Simulation summary

Q: What does r2SCAN+rVV10 give for Y2BiO3Br3 (space group Pmmn)?
A: The net spin moment is 0.0 μ_B/atom.

Task: estimate the r²SCAN result for cubic nickel diselenide.
Answer: net spin moment 0.0 μ_B/atom

Task: estimate the r²SCAN result for CsYMnSe<sub>3</sub> (space group No. 63).
Answer: net spin moment 0.0 μ_B/atom

Task: estimate the r²SCAN result for MgTi<sub>2</sub>Cu<sub>2</sub>P<sub>4</sub> (space group No. 164).
Answer: net spin moment 0.0 μ_B/atom

Q: What does LAK give for K<sub>2</sub>P<sub>3</sub> (space group No. 69)?
A: The net spin moment is 0.0 μ_B/atom.

Task: estimate the r²SCAN result for CsKO<sub>2</sub> (space group No. 189).
Answer: net spin moment 0.0 μ_B/atom

Q: What does r2SCAN+rVV10 give for TaNiAl (space group No. 63) (remark: the magnetic order is undecided)?
A: The net spin moment is 0.0 μ_B/atom.

Q: What does r2SCAN+rVV10 give for Ba4(Se2)(HF2)2F4 (space group P-1)?
A: The net spin moment is 0.0 μ_B/atom.